Calculated properties

crystal  symmetry  system  method  remark  result
perovskite CrYO3(001)  -  t_film = 10.4 Å  LDA  not the ground state  largest spin moment on one atom 2.908 μB
Bi2O2Se(101)  I4/mmm  t_film = 7.4 Å  HSE06@PBE  -  calculated smallest direct gap 2.602 eV